Computed values

hexagonal CuRb4CsP2 (space group P63/mmc, hexagonal)
functional: r2SCAN+rVV10
number of 3p electrons per phosphorus atom in filled states: 4.7
phosphorus 3p band centre (filled states only, valence band top at zero): -1.11 eV

hexagonal YN5H27B3 (space group P63, hexagonal)
functional: r2SCAN+rVV10
number of 2p electrons per boron atom in filled states: 2.8
boron 2p band centre (filled states only, valence band top at zero): -0.82 eV

rhombohedral Pt3Pd6Ca2Sr (space group R-3m, rhombohedral)
functional: r²SCAN
number of 4d electrons per palladium atom in filled states: 9.4
centroid of the occupied Pd 4d PDOS (E_F = 0): -2.79 eV
number of 5d electrons per platinum atom in filled states: 9.2
centroid of the occupied Pt 5d PDOS (E_F = 0): -2.64 eV

rhombohedral ZnCdTeSe (space group R3m, rhombohedral)
functional: r2SCAN+rVV10
number of 4d electrons per cadmium atom in filled states: 10
cadmium 4d band centre (filled states only, valence band top at zero): -8.28 eV
number of 3d electrons per zinc atom in filled states: 10
zinc 3d band centre (filled states only, valence band top at zero): -6.67 eV
number of 5s electrons per tellurium atom in filled states: 1.9
tellurium 5s band centre (filled states only, valence band top at zero): -10.97 eV

monoclinic CeHCl5 (space group C2/c, monoclinic)
functional: r2SCAN+rVV10
number of 5d electrons per cerium atom in filled states: 1.9
number of 4f electrons per cerium atom in filled states: 1.0
cerium 4f band centre (filled states only, valence band top at zero): -0.64 eV
number of 1s electrons per hydrogen atom in filled states: 0.5
hydrogen 1s band centre (filled states only, valence band top at zero): -4.95 eV
number of 3p electrons per chlorine atom in filled states: 5.3

tetragonal BeRb3Cl5 (space group I4/mcm, tetragonal)
functional: r2SCAN+rVV10
number of 4p electrons per rubidium atom in filled states: 6.0
rubidium 4p band centre (filled states only, valence band top at zero): -8.57 eV
number of 3p electrons per chlorine atom in filled states: 5.6
chlorine 3p band centre (filled states only, valence band top at zero): -1.25 eV

monoclinic V4Ga2O9 (space group C2/c, monoclinic)
functional: r2SCAN+U
number of 4s electrons per gallium atom in filled states: 0.5
gallium 4s band centre (filled states only, valence band top at zero): -7.67 eV
number of 4p electrons per gallium atom in filled states: 0.7
gallium 4p band centre (filled states only, valence band top at zero): -5.88 eV
number of 3d electrons per vanadium atom in filled states: 3.1
vanadium 3d band centre (filled states only, valence band top at zero): -2.43 eV

cubic ZnCuCoMn (space group F-43m, cubic)
functional: r²SCAN
number of 3d electrons per zinc atom in filled states: 10
centroid of the occupied Zn 3d PDOS (E_F = 0): -7.37 eV